Calculated properties

orthorhombic Pmc2₁ MgZnO2 with W at 1.3×10²¹ cm⁻³ on 6.25% of Mg sites, ordered (non-random) alloy, ordered array of neutral dopants, undoped-host r2SCAN cell, site point group Cs, SOC off | HSE06 on r²SCAN geometries (remark: not checked against measurements; another form is close in energy, and other methods may prefer it) | doping-induced energy shift of the lowest VBM sublevel, majority spin: -0.227 eV | spectral weight, lowest split VBM level (majority spin): 9 % | doping-induced shift of the second-lowest level of the split valence band edge (majority spin): -0.008 eV | spectral weight of the second-lowest majority-spin level derived from the valence-band edge: 75 %
8-formula-unit BaZrO3 perovskite supercell with 1 Al substituted for Zr and 1 F for O, zero-stress geometry in P4, lowest-energy atomic arrangement found, axes chosen so that apc ≤ bpc ≤ cpc | PBEsol on r²SCAN+rVV10 geometries (remark: not checked against measurements; its symmetry isn't settled) | average barium Born charge along a: 2.72 e | average Born effective charge of Ba along the b axis: 2.72 e | average c-axis Born charge of barium: 2.81 e | average zirconium Born charge along a: 5.98 e | average Born effective charge of Zr along the b axis: 5.98 e | average c-axis Born charge of zirconium: 5.81 e